| Formula | Symmetry | System | Functional | Remark | Result | measured |
|---|---|---|---|---|---|---|
| AlTa$_9$Se$_{19}$ (aluminum tantalum selenide) | Cm, No. 8 | - | r²SCAN+D4 | - | exfoliation energy (E$_{exf}$) 6.0 meV/Å^2 | - |
| MgRu$_{30}$Zn$_4$Si (magnesium ruthenium zinc silicide) | P-1, No. 2 | - | r2SCAN | - | G 136 GPa; E 349 GPa | - |
| half-Heusler TiIrAs | F-43m, No. 216 | (110) facet | RPBE | - | H adsorption energy (RPBE) -0.42 eV | - |
| Ti2Os | I4/mmm | - | r2SCAN | - | heat of formation -0.5 eV/atom | - |
| Cs$_2$TeBrClF$_4$ | C2/c, No. 15 | - | r2SCAN | - | theoretical density 3.84 g cm⁻³; energy relative to competing phases 32 meV/atom; E$_{coh}$ 3.32 eV/atom | - |
| Tl2Ge2O7 | Fd-3m | - | r2SCAN | - | calculated lowest direct bandgap 0.46 eV | - |
| Co$_3$B (cobalt boride) | I4/mcm, No. 140 | (101) facet | r2SCAN | - | γ$_{surf}$ 2.7 J/m^2 | - |
| InSb$_2$Se$_3$S$_3$ | P-31m, No. 162 | (0001) facet | r²SCAN+rVV10 | - | γ$_{surf}$ 0.1 J/m^2 | - |
| alpha-quartz SiO2 | P3221 | - | r2SCAN | - | G 44 GPa; E 96 GPa | shear modulus = 45 GPa (quartz, isotropic polycrystalline average), Young's modulus = 76 GPa (quartz, single crystal, whisker, along whisker axis) |
| La$_4$SnSb$_2$ (lanthanum tin antimonide) | I-42d, No. 122 | - | r2SCAN | - | G 27 GPa; E 70 GPa | - |
| Cs$_3$BiS$_3$ (cesium bismuth sulfide) | P2$_1$3, No. 198 | - | r2SCAN | - | bulk modulus K 13 GPa | - |
| Li$_{23}$CuHf$_{12}$O$_{36}$ (lithium copper hafnium oxide) | C2, No. 5 | - | HSE06 | - | calculated bandgap 3.9 eV | - |
| ZnAl$_2$SiN$_4$ | Cm, No. 8 | (22-3) facet | r2SCAN | may be polar | γ$_{surf}$ 2.5 J/m^2 | - |
| Ag$_7$(SeO$_4$)$_4$ | Pm, No. 6 | - | r2SCAN | the magnetic order is undecided | largest local moment 0.21 Bohr magnetons; μ$_{0M}$ 0.03 T; magnitude of the spin polarization at the Fermi level 77 %; energy of the lowest non-ferromagnetic order relative to the ferromagnetic state 0.0 meV per magnetic atom | - |
| Te$_2$S | C2, No. 5 | - | r²SCAN+rVV10 | - | heat of formation 0.0 eV/atom | - |
| YNi$_2$Zn$_3$ intermetallic | P6/mmm, No. 191 | - | r2SCAN | - | volume per atom 15 Å³/atom | - |
| Co$_5$Pt$_4$ intermetallic | I4/mmm, No. 139 | - | r2SCAN | - | largest local moment 2.17 Bohr magnetons; μ$_{0M}$ 1.15 T; magnitude of the spin polarization at the Fermi level 69 %; energy of the lowest non-ferromagnetic order relative to the ferromagnetic state 96 meV per magnetic atom | - |
| Ca$_2$AuBi intermetallic | P2$_1$/m, No. 11 | elements: metals | r2SCAN | - | ΔE for the lowest-energy site swap of two unlike atoms 1.44 eV | - |
| Ba$_2$WO$_5$ (barium tungsten oxide) | Pnma, No. 62 | - | r2SCAN | - | Debye average elastic wave velocity (v$_m$) 2.85 km s⁻¹; maximum speed of sound in any direction 5.01 km s⁻¹; min. single-crystal sound speed (all directions) 2.35 km s⁻¹; polycrystalline acoustic impedance 33.5 MRayl; Cahill minimum thermal conductivity κ$_{min}$ at 300 K 0.80 W/mK | - |
| Bi4TeSe4S | R-3m | - | r²SCAN+rVV10 | - | volume per atom 29 Å³/atom | - |
| Sn2SeS | R3m | (10-17) surface | r²SCAN+rVV10 | - | γ$_{surf}$ 0.3 J/m^2 | - |
| CeSmN$_2$ (cerium samarium nitride) | R-3m, No. 166 | - | r2SCAN | - | heat of formation -1.7 eV/atom | - |
| Ca3Y2Te6 | C2/m | - | HSE06 | - | calculated bandgap 1.7 eV | - |
| Ta$_5$N$_6$ (tantalum nitride) | C2/m, No. 12 | (131) facet | r2SCAN | - | WF 3.0 eV | - |
| ScHfFe$_4$ intermetallic | F-43m, No. 216 | - | r2SCAN | - | G 85 GPa; E 212 GPa | - |
| Mo$_3$Si$_4$ (molybdenum silicide) | I4/mmm, No. 139 | - | r2SCAN | - | G 175 GPa; E 418 GPa | - |
| CsKBiS$_2$ (cesium potassium bismuth sulfide) | Pc, No. 7 | - | r²SCAN+rVV10 | - | G 5 GPa; E 13 GPa | - |
| iron microcline (KFeSi$_3$O$_8$) | - | element: Fe | PBEsol+U+V (U and V by linear response) | - | maximum local magnetic moment (PBEsol+U+V) 3.74 Bohr magnetons | - |
| Ta$_4$Si$_5$As$_3$ | P4mm, No. 99 | - | r2SCAN | - | theoretical density 9.50 g cm⁻³; energy relative to competing phases 19 meV/atom; E$_{coh}$ 5.82 eV/atom; DOS(E$_F$) 0.21 per eV per atom | - |
| Sr$_2$PaN$_3$ (strontium protactinium nitride) | Fddd, No. 70 | - | HSE06 | - | calculated bandgap 2.4 eV | - |
| enargite-type Cu$_3$PS$_4$ | - | - | r²SCAN+rVV10 | - | calculated bandgap 1.4 eV | - |
| Mg$_6$VMn$_3$Fe$_5$H$_{30}$ | P1, No. 1 | - | r2SCAN | - | bulk modulus K 79 GPa | - |